orthorhombic B2NP (Pmc21, no. 26); GGA-PBEsol; incompressibility: 235 GPa
orthorhombic ordered Sc0.625Al0.375N (Immm, no. 71); GGA-PBEsol (remark: without LO-TO splitting); ω_max(Γ): 691 cm-1
tetragonal GaCu2BaS4 (I-42m, no. 121); GGA-PBEsol; incompressibility: 67 GPa
orthorhombic ScSbS2F2 (Pmn21, no. 31); r²SCAN+D3(BJ); formation energy per atom: -2.22 eV per atom
trigonal AlGa2NP2 (P3m1, no. 156), under biaxial strain of +2% in the (0001) plane; GGA-PBEsol; cell volume per atom: 17.6 Å^3/atom
PdPtNiSi3 (R3m); r²SCAN; cell volume per atom: 14.8 Å^3/atom
SnSiC (P-3m1); r²SCAN; formation energy per atom: 0.58 eV per atom
tetragonal Zn4CaTe5 (I-4m2, no. 119); r²SCAN; cell volume per atom: 31.3 Å^3/atom
ZrMo2O8 (Pmn21), -1% uniaxial strain along [001]; r²SCAN+SOC (remark: doubtful: the cell isn't fully relaxed); strain energy per atom: 0.538 meV atom⁻¹; uniaxial stress (+ tensile, − compressive): -0.899 GPa
LaScGa2 (P4/mmm); GGA-PBEsol; lowest optical-branch frequency at the BZ center (negative for an imaginary mode): 89.03 cm-1
Y2Sc2Se3S (Pm), -2% biaxial strain in the (001) plane; r²SCAN; lowest optical-branch frequency at the BZ center (negative for an imaginary mode): 102.1 cm-1
triclinic ordered Cs0.75Rb0.25AsH (P1, no. 1), pressurized to 2 GPa; HSE; computed bandgap energy: 1.22 eV
BeCdSn2Bi4 (I-4); GGA-PBEsol; formation energy per atom: 0.17 eV per atom
Ag2HgSnS4 (I-42m); HISS; computed smallest valence-to-conduction band gap at the same k-point: 1.544 eV; mh* (harmonic average over directions): 0.384 m₀; vs expt.: Ag2HgSnS4 (wurtzite-stannite, Pmn21): band gap 1.32 eV
trigonal Cd2Pd2MgBa (P-3m1, no. 164), cell parameters taken from BaMgPd2Zn2; rSCAN; near-Fermi-level density of states (DOS, window half-width ≈ 0.2 eV): 0.371 states/eV per atom
cubic IrRuMnNb (F-43m, no. 216); PET-OMat-S (machine-learned potential); cell volume per atom: 15.3 Å^3/atom
Rh3NiGa2 (Cmmm); GGA-PBEsol; incompressibility: 224 GPa
orthorhombic Lu3LaSe4F4 (Imm2, no. 44), cell parameters taken from LaLu3S4F4; r²SCAN; lowest optical-branch frequency at the BZ center (negative for an imaginary mode): 77.45 cm-1; direction-averaged optical dielectric constant: 6.167; zero-frequency electronic refractive index (directional average): 2.483
tetragonal SnSi6C7 (I-4m2, no. 119); PET-OMAD-S (machine-learned potential); formation energy per atom: -0.07 eV per atom
tetragonal TiRb2Br6 (I4/m, no. 87), cell parameters taken from Rb2ZrBr6; r²SCAN; computed smallest valence-to-conduction band gap at the same k-point: 1.775 eV
rhombohedral BiLiS2 (R-3m, no. 166), ε_biax = +1.5% in the (0001) plane, all other strains zero; DD-r²SCANH; computed bandgap energy: 2.16 eV
orthorhombic HI (Cmc21, no. 36), pressurized to 1 GPa; r²SCAN+D3(BJ); lowest optical-branch frequency at the BZ center (negative for an imaginary mode): 47.45 cm-1
hexagonal Zr2N2Te (P63/mmc, no. 194), ε_biax = +2% in the (0001) plane, all other strains zero; rev-vdW-DF2; near-Fermi-level density of states (DOS, window half-width ≈ 0.2 eV): 0.118 states/eV per atom
9R-BaSiO3, under biaxial strain of +1.2% in the (11-20) plane; HSE12+SOC; computed smallest valence-to-conduction band gap at the same k-point: 5.962 eV